| crystal | symmetry | system | theory | remark | isotropic ¹³⁹La hyperfine coupling a [MHz] | axial ¹³⁹La hyperfine coupling b (A∥ = a + 2b) [MHz] |
|---|---|---|---|---|---|---|
| alpha-alumina | R-3c, no. 167 | complex formed by La on the Al site and C on the O site, charge -1, spin 1/2, about C1 symmetry, nucleus: La with 7 O at 2.15 to 3.03 Å and 1 C at 2.32 Å, part of the defect, 2.32 Å from the atom with the most spin | DD-PBE0 on HSE06 geometries | the isotropic part lacks core polarization | 554 | 58.6 |
| baddeleyite-type hafnium oxide | - | complex formed by La on the Hf site and Al on the Hf site, charge -1, spin 1/2, about C1 symmetry, nucleus: La with 8 O at 2.23 to 3.26 Å, part of the defect, 2.47 Å from the atom with the most spin | DFT-HSE06 | this charge is never the stable one; the isotropic part lacks core polarization | 86.1 | 20.5 |
| hexagonal lanthanum oxide | - | Zn on the La site, charge +1, spin 1, about Cs symmetry, nucleus: La with 7 O at 2.35 to 2.81 Å, 2.76 Å from the atom with the most spin, mean of 2 alike | DFT-HSE06 | a lower, rearranged state exists; the isotropic part lacks core polarization | -7.04 | -0.63 |
| HfZrO₄ (HZO) | Pc, no. 7 | complex formed by Si on the Hf site and La on the Hf site, polar orthorhombic phase, Hf and Zr in alternate (001) planes, charge 0, spin 1/2, about C1 symmetry, nucleus: La with 8 O at 2.32 to 2.91 Å, part of the defect, 4.56 Å from the atom with the most spin | PBEsol on HSE06 geometries | a lower, rearranged state exists; the isotropic part lacks core polarization | 30.7 | 10.9 |
| HfSiO₄ (hafnium silicate) | I4₁/amd, no. 141 | complex formed by La on the Hf site and F on the O site, charge -1, spin 1/2, about Cs symmetry, nucleus: La with 7 O at 2.31 to 2.46 Å and 1 F at 2.42 Å, part of the defect, 4.18 Å from the atom with the most spin | r2SCAN on HSE06 geometries | this charge is never the stable one; the isotropic part lacks core polarization | 0.18 | 0.05 |
| monoclinic ZrO2 | P21/c | Ga on Zr's site next to La on Zr's site, charge -1, spin 1/2, about C1 symmetry, nucleus: La with 7 O at 2.24 to 2.52 Å, part of the defect, 4.44 Å from the atom with the most spin | DFT-HSE06 | this charge is never the stable one; the isotropic part lacks core polarization | 86.1 | 21.0 |